Calculated properties

r2SCAN run on GaScO3 (P6_3cm), (10-10) slab, top layer O, then ScGaO, O and GaScO3 finished: filled surface states above valence top = 0.18 eV, tensile surface stress averaged over directions = 1.6 N/m
r2SCAN run on dolomite-type CaSnB2O6, (01-12) slab, top layer half a layer of O, then B, O, half a layer of O and CaSn finished: filled surface states above valence top = 0.33 eV, empty surface states below conduction bottom = 0.19 eV, tensile surface stress averaged over directions = 0.5 N/m
r²SCAN+U run on hexagonal FeCuO2, (10-10) slab, top layer CuO2, then 2 Fe finished: filled surface states above valence top = 0.13 eV, tensile surface stress averaged over directions = 1.2 N/m
r2SCAN run on scheelite-type BiLiF4, (112) slab, top layer F, then 2 F finished: filled surface states above valence top = 0.12 eV, empty surface states below conduction bottom = 0.27 eV, tensile surface stress averaged over directions = 0.6 N/m
r2SCAN run on CoAg2Ba2O2Se2 (I4/mmm), (103) slab, top layer half a layer of OSe2, then BaAg finished: filled surface states above valence top = 0.55 eV, tensile surface stress averaged over directions = -0.9 N/m
r²SCAN+rVV10 run on Ba3TeS2 (P-3m1), (10-12) slab, top layer Ba3TeS2, then Ba3TeS2 finished: filled surface states above valence top = 0.10 eV, tensile surface stress averaged over directions = 0.6 N/m
r²SCAN+rVV10 run on C7H7LaN2O8 (P-1), (01-1) slab, top layer O, then H (out of HN), CH, O (out of HO), half a layer of C, CO, H (out of HO), N (out of HN), N and C finished: filled surface states above valence top = 0.94 eV, tensile surface stress averaged over directions = -0.1 N/m
r²SCAN+U run on K2NiF4-type MnSr2O4, (100) slab, top layer MnSr2O4, then MnSr2O4 finished: filled surface states above valence top = 0.14 eV, empty surface states below conduction bottom = 0.73 eV, tensile surface stress averaged over directions = 2.1 N/m
r²SCAN+rVV10 run on SbAsSe3 (P21/m), (012) surface, ending in half a plane of Se over As finished: filled surface states above valence top = 0.11 eV, tensile surface stress averaged over directions = -0.4 N/m
r2SCAN run on Ta2CaO6 (Pnma), (010) slab, top layer half a layer of CaO2, then O finished: filled surface states above valence top = 0.33 eV, tensile surface stress averaged over directions = 0.8 N/m
r2SCAN run on SrAs2O6 (P6_3/mcm), (10-10) slab, top layer 2 O, then As finished: filled surface states above valence top = 0.60 eV, tensile surface stress averaged over directions = 1.5 N/m
r2SCAN run on zircon-type VScO4 (I4_1/amd), (101) slab, top layer Sc, then 2 O finished: filled surface states above valence top = 0.27 eV, tensile surface stress averaged over directions = 0.1 N/m
r2SCAN run on HfSrGe2O7 (C2), (100) slab, top layer GeO, then O finished: filled surface states above valence top = 0.86 eV, tensile surface stress averaged over directions = -1.4 N/m
r2SCAN run on HfK2F6 (Fm-3m), (110) slab, top layer 2 F, then K2HfF2 finished: filled surface states above valence top = 0.20 eV, tensile surface stress averaged over directions = -0.1 N/m
r2SCAN run on Ho2O2S (P-3m1), (10-10) slab, top layer half a layer of S, then HoO (remark: 4f levels left out) finished: filled surface states above valence top = 0.28 eV, tensile surface stress averaged over directions = 0.0 N/m
r²SCAN+U run on CrCaF6 (R-3), (01-12) slab, top layer F, then 2 F finished: filled surface states above valence top = 0.36 eV, tensile surface stress averaged over directions = 0.0 N/m
r²SCAN+U run on β-NiC2O4, (010) slab, top layer 2 O, then C finished: filled surface states above valence top = 0.37 eV, tensile surface stress averaged over directions = 0.7 N/m
r²SCAN+U run on WCr2Ba3O9 (P6_3/mmc), (11-20) slab, top layer 2 O, then O finished: filled surface states above valence top = 0.18 eV, empty surface states below conduction bottom = 0.28 eV, tensile surface stress averaged over directions = 0.3 N/m
r²SCAN+U run on Co2V2O11Se2 (P2_1/m), (102) slab, top layer O, then O, 3 O, O4Se, Co2V2O2 and Se finished: filled surface states above valence top = 0.17 eV, empty surface states below conduction bottom = 0.12 eV, tensile surface stress averaged over directions = 0.5 N/m
r2SCAN run on VCdNaO4 (Cmcm), (010) slab, top layer 2 O, then Na finished: filled surface states above valence top = 0.40 eV, empty surface states below conduction bottom = 0.13 eV, tensile surface stress averaged over directions = 1.6 N/m
r2SCAN run on W2CuLi2O8 (P-1), (2-10) slab, top layer O (out of CuO4), then Li (out of LiO2), 2 O (out of LiO2), W, CuO3 (out of CuO4) and W finished: filled surface states above valence top = 0.17 eV, empty surface states below conduction bottom = 0.46 eV, tensile surface stress averaged over directions = 0.7 N/m
r2SCAN run on PtCaF6 (R-3), (01-12) slab, top layer F, then 2 F finished: filled surface states above valence top = 0.33 eV, tensile surface stress averaged over directions = 0.3 N/m
r²SCAN+U run on NiP4O11 (P2_1/c), (100) slab, top layer O, then P finished: filled surface states above valence top = 0.19 eV, empty surface states below conduction bottom = 0.82 eV, tensile surface stress averaged over directions = 0.5 N/m
r2SCAN run on InMg2PN4 (Pmn2_1), (010) slab, top layer Mg2N2, then PN finished: filled surface states above valence top = 0.36 eV, empty surface states below conduction bottom = 0.10 eV, tensile surface stress averaged over directions = -0.4 N/m
r²SCAN+U run on GaFeF6 (R-3), (10-14) slab, top layer 2 F, then FeGaF2 finished: filled surface states above valence top = 1.06 eV, tensile surface stress averaged over directions = -0.2 N/m
r²SCAN+rVV10 run on C10H4O4Pb (P-1), (101) slab, top layer PbO, then PbH8C19O5 finished: filled surface states above valence top = 0.17 eV, tensile surface stress averaged over directions = 0.0 N/m
r2SCAN run on black dioptase (CuSiO3), (11-20) slab, top layer 2 O, then Si finished: filled surface states above valence top = 0.94 eV, empty surface states below conduction bottom = 0.35 eV, tensile surface stress averaged over directions = -0.2 N/m
r2SCAN run on α-W2YKO8, (22-1) slab, top layer half a layer of O, then O, KWO, half a layer of O and YO finished: filled surface states above valence top = 0.24 eV, tensile surface stress averaged over directions = 0.5 N/m
r2SCAN run on WCuO4 (P-1), (221) slab, top layer 2 O, then CuO finished: filled surface states above valence top = 0.27 eV, tensile surface stress averaged over directions = 0.9 N/m
r²SCAN+rVV10 run on BiHSe2O6 (Cmc2_1), (010) slab, top layer O, then H finished: filled surface states above valence top = 0.20 eV, empty surface states below conduction bottom = 0.25 eV, tensile surface stress averaged over directions = 0.5 N/m
r²SCAN+rVV10 run on Sb8Se3S9 (P-1), (011) surface, ending in 2 S over Se finished: filled surface states above valence top = 0.12 eV, tensile surface stress averaged over directions = 0.2 N/m
r2SCAN run on YAsP4 (P2_1/m), (10-1) slab, top layer As (out of YAs), then Y (out of YAs) and 2 P finished: filled surface states above valence top = 0.19 eV, tensile surface stress averaged over directions = 1.1 N/m